When substitutional Ge neighboring an interstitial Fe atom in Si (spin state with total moment 3 μB for defect charge +1 and 2 μB for defect charge 0) is calculated with DFT (r2SCAN) (remark: the pair isn't bound at some charges; such energies were too low in their lab check), the vertical luminescence energy for conduction-band electron capture, initial defect charge +1 is 0.52 eV, the vertical photoionization energy for electron emission from charge state 0 is 0.68 eV, the classical (Franck-Condon) emission energy for radiative hole capture at charge 0 is 0.09 eV and the vertical optical ionization energy, hole to the valence band, initial charge state +1 is 0.25 eV. We ran DFT (r2SCAN) on an oxygen divacancy in monoclinic HfO2 (at O sites with 4 Hf neighbors (average 2.20 Å) and 4 Hf neighbors (average 2.20 Å), spin moment 1 μB in the -1 charge state and 0 μB in the -2 charge state) (remark: the spin is unsure; the host also self-traps holes; such energies were too low in their lab check) and found that its classical (Franck-Condon) emission energy for radiative hole capture at charge -2 is 3.90 eV. When C on Si's site next to a vacancy of Si in 4H-SiC (P63mc) (on the hexagonal site of Si and the quasi-cubic site of Si, net spin 2 μB at charge 0 and 3 μB at charge -1, in a metastable form at charge 0) is calculated with hybrid DFT (HSE06) (remark: may be a broken-symmetry spin state; the spin is unsure; such energies were too low in their lab check), the vertical luminescence energy for conduction-band electron capture, initial defect charge 0 is 1.60 eV, the vertical photoionization energy for electron emission from charge state -1 is 2.07 eV, the classical (Franck-Condon) emission energy for radiative hole capture at charge -1 is 1.07 eV and the vertical optical ionization energy, hole to the valence band, initial charge state 0 is 1.54 eV. We ran DD-r2SCAN on W on Hf's site next to interstitial H in HfZrO4 (Pc) (net spin 1 μB at charge 0 and 2 μB at charge -1, in a metastable form at charge 0) (remark: such values missed their lab check) and found that its vertical luminescence energy for conduction-band electron capture, initial defect charge 0 is 0.97 eV and its vertical photoionization energy for electron emission from charge state -1 is 3.24 eV. We ran DFT (r2SCAN) on C replacing N neighboring a vacant Al site in AlN (spin state with total moment 1 μB for defect charge +3 and 0 μB for defect charge +2) (remark: it has rearranged away from the named sites; the same atoms are lower as another defect; an unsure charge correction; such energies were too low in their lab check) and found that its vertical luminescence energy for conduction-band electron capture, initial defect charge +3 is 3.32 eV and its vertical optical ionization energy, hole to the valence band, initial charge state +3 is 1.59 eV. We ran hybrid DFT (HSE06) on an interstitial C atom in monoclinic ZrO2 (M_tot = 1 μ_B at q = -3, M_tot = 0 μ_B at q = -4, metastable state at q = -4) (remark: one charge is never the lowest (negative U); the same atoms are lower as another defect; the host also self-traps holes; such energies were too low in their lab check) and found that its classical (Franck-Condon) emission energy for radiative hole capture at charge -4 is 2.75 eV. When Cr on La's site in hexagonal La2O3 (P-3m1) (net spin 1 μB at charge +4 and 0 μB at charge +3) is calculated with DD-r2SCAN (remark: an unsure charge correction; such values missed their lab check), the vertical luminescence energy for conduction-band electron capture, initial defect charge +4 is 4.02 eV. We ran DD-r2SCAN on Ti on C's site in C (Fd-3m) (net spin 1 μB at charge +1 and 0 μB at charge 0) (remark: such values missed their lab check) and found that its vertical luminescence energy for conduction-band electron capture, initial defect charge +1 is 5.12 eV and its vertical optical ionization energy, hole to the valence band, initial charge state +1 is 0.47 eV. When Au replacing Zn in cubic ZnS (spin state with total moment 1 μB for defect charge 0 and 0 μB for defect charge -1) is calculated with DD-r2SCAN (remark: such values missed their lab check), the vertical luminescence energy for conduction-band electron capture, initial defect charge 0 is 2.37 eV, the vertical photoionization energy for electron emission from charge state -1 is 3.00 eV, the classical (Franck-Condon) emission energy for radiative hole capture at charge -1 is 0.93 eV and the vertical optical ionization energy, hole to the valence band, initial charge state 0 is 1.57 eV. When Re replacing In in cubic In2O3 (at the In site with 6 O neighbors (average distance 2.19 Å), spin moment 0 μB in the +4 charge state and 1 μB in the +3 charge state) is calculated with DD-r2SCAN (remark: such values missed their lab check), the vertical luminescence energy for conduction-band electron capture, initial defect charge +4 is 1.69 eV and the vertical photoionization energy for electron emission from charge state +3 is 3.37 eV. We ran HISS on B replacing Si neighboring C replacing Si in beta-Si3N4 (M_tot = 1 μ_B at q = 0, M_tot = 0 μ_B at q = -1, metastable state at q = 0) (remark: the pair isn't bound at some charges; such values missed their lab check) and found that its vertical luminescence energy for conduction-band electron capture, initial defect charge 0 is 4.29 eV, its vertical photoionization energy for electron emission from charge state -1 is 6.28 eV, its classical (Franck-Condon) emission energy for radiative hole capture at charge -1 is 0.34 eV and its vertical optical ionization energy, hole to the valence band, initial charge state 0 is 2.34 eV. We ran DFT (r2SCAN) on Ti on Ga's site in zinc-blende GaP (F-43m) (net spin 0 μB at charge +1 and 1 μB at charge 0) (remark: such energies were too low in their lab check) and found that its vertical luminescence energy for conduction-band electron capture, initial defect charge +1 is 1.16 eV, its vertical photoionization energy for electron emission from charge state 0 is 1.40 eV, its classical (Franck-Condon) emission energy for radiative hole capture at charge 0 is 0.45 eV and its vertical optical ionization energy, hole to the valence band, initial charge state +1 is 0.69 eV. When Zn replacing Hf in HfSiO4 (I41/amd) (spin state with total moment 1 μB for defect charge -1 and 0 μB for defect charge -2) is calculated with HISS (remark: one charge is never the lowest (negative U); such values missed their lab check), the vertical luminescence energy for conduction-band electron capture, initial defect charge -1 is 5.04 eV, the vertical photoionization energy for electron emission from charge state -2 is 7.85 eV, the classical (Franck-Condon) emission energy for radiative hole capture at charge -2 is 0.36 eV and the vertical optical ionization energy, hole to the valence band, initial charge state -1 is 3.17 eV. When vanadium replacing Ge in rutile GeO2 (spin state with total moment 0 μB for defect charge +1 and 1 μB for defect charge 0) is calculated with HISS (remark: such values missed their lab check), the vertical luminescence energy for conduction-band electron capture, initial defect charge +1 is 2.89 eV and the vertical optical ionization energy, hole to the valence band, initial charge state +1 is 2.15 eV. We ran HISS on Ge on Ga's site next to Mn on Ga's site in wurtzite GaN (P63mc) (net spin 4 μB at charge +1 and 5 μB at charge 0) (remark: such values missed their lab check) and found that its vertical luminescence energy for conduction-band electron capture, initial defect charge +1 is 1.98 eV, its vertical photoionization energy for electron emission from charge state 0 is 3.49 eV, its classical (Franck-Condon) emission energy for radiative hole capture at charge 0 is 0.57 eV and its vertical optical ionization energy, hole to the valence band, initial charge state +1 is 2.08 eV. When an interstitial H atom in CaF2 (Fm-3m) (spin state with total moment 1 μB for defect charge 0 and 0 μB for defect charge -1) is calculated with HISS (remark: one charge is never the lowest (negative U); such values missed their lab check), the vertical luminescence energy for conduction-band electron capture, initial defect charge 0 is 1.79 eV, the vertical photoionization energy for electron emission from charge state -1 is 6.19 eV, the classical (Franck-Condon) emission energy for radiative hole capture at charge -1 is 4.41 eV and the vertical optical ionization energy, hole to the valence band, initial charge state 0 is 8.80 eV. When Cr replacing Ti in antiferrodistortive SrTiO3 (spin state with total moment 0 μB for defect charge +2 and 1 μB for defect charge +1) is calculated with hybrid DFT (HSE06) (remark: the same atoms are lower as another defect; depends on the cell's size; may include a distortion of the host itself; such energies were too low in their lab check), the vertical luminescence energy for conduction-band electron capture, initial defect charge +2 is 1.78 eV and the vertical optical ionization energy, hole to the valence band, initial charge state +2 is 1.58 eV. When N replacing O in sapphire (Al2O3) (spin state with total moment 1 μB for defect charge 0 and 0 μB for defect charge -1) is calculated with HISS (remark: such values missed their lab check), the vertical luminescence energy for conduction-band electron capture, initial defect charge 0 is 4.21 eV, the vertical photoionization energy for electron emission from charge state -1 is 7.43 eV, the classical (Franck-Condon) emission energy for radiative hole capture at charge -1 is 2.02 eV and the vertical optical ionization energy, hole to the valence band, initial charge state 0 is 5.24 eV.